Q: What does r²SCAN give for an O atom (bonded to 2 In and 1 Ga; 2.60 Å from the defect) at an O vacancy (charge +2; the missing O was bonded to 2 In, 1 Ga and 1 Zn; nearest metals Ga at 2.3 Å, In at 2.3 Å, In at 2.5 Å, Zn at 2.7 Å and In at 3.6 Å) in amorphous mixed oxide of indium, gallium and zinc in the atomic proportions 4:1:1 (remark: not checked against measurements; a learned potential made the glass; includes a lasting rearrangement of the glass; without the cell's charged background, about 0.2 eV higher per unit of positive charge; with the core hole its sign may differ)?
A: The O 1s binding energy shift without final-state effects, relative to the O average in the defect-free film is -0.32 eV and the initial-state oxygen 1s core-electron binding energy minus that of the same atom without the defect is 0.10 eV.

Task: estimate the r²SCAN result for an O atom (bonded to 1 In, 1 Ga and 1 Zn; 3.71 Å from the defect) at interstitial H (charge +1; as a hydroxyl; nearest metals Ga at 2.4 Å, Zn at 2.5 Å, Zn at 2.7 Å, Zn at 2.8 Å and Ga at 3.0 Å) in non-crystalline InGaZnO4 (remark: not checked against measurements; a learned potential made the glass; without the cell's charged background, about 0.2 eV higher per unit of positive charge; with the core hole its sign may differ).
Answer: O 1s binding energy shift without final-state effects, relative to the O average in the defect-free film -0.42 eV and initial-state oxygen 1s core-electron binding energy minus that of the same atom without the defect 0.27 eV

Task: estimate the r²SCAN result for an O atom (bonded to 1 In and 4 Zn; 2.87 Å from the defect) at interstitial H (charge +1; as a hydroxyl; nearest metals Zn at 2.4 Å, Zn at 2.4 Å, Zn at 2.4 Å, Zn at 2.5 Å and Zn at 2.5 Å) in amorphous oxide of In and Zn in the atomic ratio 1:5 (remark: not checked against measurements; a learned potential made the glass; without the cell's charged background, about 0.2 eV higher per unit of positive charge; with the core hole its sign may differ).
Answer: O 1s binding energy shift without final-state effects, relative to the O average in the defect-free film 0.42 eV and initial-state oxygen 1s core-electron binding energy minus that of the same atom without the defect -0.05 eV

Q: What does r²SCAN give for an O atom (neighbours Ga at 1.93 Å (which has 3 O), Ga at 1.96 Å (4 O), Zn at 1.99 Å (4 O), In at 2.26 Å (5 O); 2.81 Å from the defect) at an O vacancy holding one H (charge +1; as H on metal; the missing O was bonded to 1 In, 1 Ga and 2 Zn; nearest metals Ga at 1.7 Å, Zn at 2.1 Å, In at 2.5 Å, Zn at 2.8 Å and Zn at 3.5 Å) in amorphous mixed oxide of indium, gallium and zinc in the atomic proportions 4:2:3 (remark: not checked against measurements; a learned potential made the glass; without the cell's charged background, about 0.2 eV higher per unit of positive charge; with the core hole its sign may differ)?
A: The O 1s binding energy shift without final-state effects, relative to the O average in the defect-free film is 0.68 eV and the initial-state oxygen 1s core-electron binding energy minus that of the same atom without the defect is 0.67 eV.